Simulation summary

Formula	Symmetry	System	Functional	Result
MnCuAs	Pnma	(210) surface, ending in As over Mn	DFT-r2SCAN	surface energy 0.67 J/m2
pyrochlore lutetium titanate	Fd-3m	-	DFT-r2SCAN	calculated band gap 3.07 eV
2H-YCuO2	P63/mmc	Mg_{Cu} defect	r2SCAN with HSE06 band edges	zero phonon line (hole capture at charge 0) 2.51 eV; relaxation energy (hole capture at charge 0) 0.76 eV; mean phonon energy (hole capture at charge 0) 54 meV; classical barrier to nonradiative capture (hole capture at charge 0) 1.00 eV; emission peak if radiative (hole capture at charge 0) 1.75 eV; emission width at 300 K (hole capture at charge 0) 0.54 eV
sulvanite-type copper tantalum telluride	-	Cu_{Ta} defect	r2SCAN+rVV10 with HSE06 band edges	unpaired electrons (charge +1) 1; unpaired electrons (charge -2) 2